Calculated properties

anatase TiO2 with 2 Lu for Ti and 1 O vacancy in 16 formula units, lowest arrangement found, stress-free, space group P1, the ideal anatase cell's axes a ≤ b | r2SCAN+rVV10 (remark: not checked against measurements; functionals disagree on whether it's polar; the cell is polar, so this may be a frozen ferroelectric's response; includes local shifts around the defects) | P_ion (formal charges) 1.5 μC/cm2
Sr-site-substituted SrTiO₃ in the perovskite structure (1 Ba per 4 f.u.), (001) film at -2% biaxial strain, space group Cmm2, pseudocubic axes a ≤ b, single domain at 0 K and fixed strain | DFT (LDA) (remark: the same calculation in r2SCAN+rVV10 missed its lab check; for one orientation of the dopants; the cell is polar, so this may be a frozen ferroelectric's response; omits the quantum motion that keeps real SrTiO3 non-polar) | minimum principal static relative permittivity 59.0 | middle eigenvalue of the static dielectric tensor 93.9 | maximum principal static relative permittivity 110
the reaction NH* → H* + N* on Mo/N-terminated β-Mo2N(001) | harmonic transition-state theory on RPBE//rev-vdW-DF2 | log10(kf/s⁻¹) at 200 °C 2.6 | log10(kf/s⁻¹) at 300 °C 4.5 | log10(kf/s⁻¹) at 400 °C 5.8 | log10(k_rev/s⁻¹) at 300 °C, per site at unit coverages 2.9
the reaction CH3CNCH3* → CH3CNCH2* + H* on Al-terminated θ-CuAl2(001) | harmonic transition-state theory on optB88-vdW//rev-vdW-DF2 (remark: the same calculation in rev-vdW-DF2 missed its lab check on barriers) | log10(kf/s⁻¹) at 200 °C 4.8 | log10(kf/s⁻¹) at 300 °C 6.1 | log10(kf/s⁻¹) at 400 °C 7.0 | log10(k_rev/s⁻¹) at 300 °C, per site at unit coverages 7.8
two-atom system of uncharged Xe and Hg in free space, lowest electronic state found, relative to the separate atoms | scalar-relativistic ωB97M-V (remark: not checked against measurements) | energy relative to the separated atoms at R = 0.9 Å 585.9 eV | energy relative to the separated atoms at R = 1 Å 372.6 eV | energy relative to the separated atoms at R = 1.1 Å 239.6 eV | energy relative to the separated atoms at R = 1.2 Å 156.5 eV | energy relative to the separated atoms at R = 1.3 Å 104.0 eV | energy relative to the separated atoms at R = 1.4 Å 70.32 eV
Heusler AlScPd₂ (Fm3̄m) | DFT-r2SCAN (remark: not checked against measurements; the phonons aren't converged; the lattice has imaginary phonons at 295 K in one or more functionals) | electron-phonon mass enhancement parameter λ 0.561 | transport electron-phonon coupling constant λtr 0.750 | Allen-Dynes logarithmic average phonon frequency 8.62 meV
low-density amorphous InGaZnO₄ (5.24 g/cm³), Zn atom (bonded to 4 O at 1.93 to 2.10 Å), defect-free, quenched sample 7 | r2SCAN with semicore states (remark: such values missed their lab check; a learned potential made the glass) | C_Q (e²qQ/h) of ⁶⁷Zn 21.4 MHz
otherwise H-terminated Si(001)-(2×1), reaction SiH3Cl(g) → SiH3* + Cl* (dissociative adsorption; SiH3 goes to the Ge atom and Cl to the Si atom) at neighbouring atoms of two dimers in one row (bare Si and bare Ge), 2.36 nm² cell | HSE06-D3(BJ)//r2SCAN+rVV10 (remark: r2SCAN+rVV10 missed its lab check on barriers) | activation energy from the adsorbed state 0.30 eV | ETS relative to separated reactants -0.36 eV | barrier for the reverse reaction 2.20 eV | overall activation energy, largest rise from any state to a later one 0.30 eV
Au | DFT-PBEsol | unit-cell edge length a 4.0826 angstrom [observed: a = 4.08 Å (fcc)]
two-atom system of uncharged Cl and K in free space, lowest electronic state found, head-on collision, by centre-of-mass energy | scalar-relativistic r2SCAN (remark: not checked against measurements) | internuclear separation at closest approach for E = 1 eV 1.843 angstrom | internuclear separation at closest approach for E = 3 eV 1.759 angstrom | internuclear separation at closest approach for E = 10 eV 1.566 angstrom | internuclear separation at closest approach for E = 30 eV 1.277 angstrom | internuclear separation at closest approach for E = 100 eV 0.967 angstrom | internuclear separation at closest approach for E = 300 eV 0.709 angstrom
one iron atom on an unsupported 1H-WSe₂ monolayer with two neighbouring columns of selenium removed | r2SCAN+rVV10 (remark: not checked against measurements; assumes that the spin changes freely; leaving the opening costs more) | trans-sheet penetration energy barrier measured from the as-landed position 1.15 eV
Si, (Cᵢ–Oᵢ) defect complex, charge 0, Cs symmetry, local vibrational mode: the 3rd highest of 5 | PBEsol at r2SCAN's lattice | harmonic wavenumber for a supercell of 64 lattice sites with single-k-point sampling 726 cm⁻¹
the gas-phase dissociative electron attachment e⁻ + SiHEt3 → SiHEt2 + C2H5⁻ | B2GP-PLYP-D3(BJ)//ωB97X-D3(BJ) (remark: not checked against measurements) | 0 K thermochemical threshold energy 3.97 eV
a-In–Ga–Zn–O with cation ratio In:Ga:Zn = 2:1:1, Zn atom (neighbours O at 1.92, 1.96, 1.99 and 2.20 Å; H at 1.69 Å; nearest metal Zn at 2.73 Å; 1.69 Å from the defect) at interstitial H (charge -1; as H on metal; nearest metals Zn at 1.7 Å, In at 1.9 Å, In at 2.6 Å, Zn at 2.7 Å and In at 3.0 Å) | LAK ΔSCF on r2SCAN geometries (remark: not checked against measurements; a learned potential made the glass; usually not the lowest form at this charge; without the cell's charged background, about 0.2 eV higher per unit of positive charge) | EB(Zn 2p) − ⟨EB(Zn 2p, defect-free film)⟩ -0.24 eV
an O vacancy near the interface of amorphous HfO2 on amorphous InGaZnO4, 0.8 Å into the amorphous InGaZnO4 from interface 1, total charge +2, reaction: H in the O vacancy + H on a nearby anion → the vacancy + H2 | DFT-HSE06 (remark: one path at one site in one model; not checked against measurements) | forward barrier height 1.45 eV | reverse energy barrier 0.45 eV | EFS − EIS 1.00 eV
W (110), bare, reaction TaCl5 → TaCl5* (between the inhibitors) at a full inhibitor layer of (dimethylamino)trimethylsilane (bound by SiMe3(NMe2) → SiC5H14N* + ½ H2; 2.0 per nm²), 1.48 nm² cell | r2SCAN+rVV10 (remark: not checked against measurements; the inhibitors move aside, over an unknown barrier; the top may be a constrained point on the way into the layer) | ETS relative to the separated reactants -0.59 eV | activation barrier from the adsorbed state 0.33 eV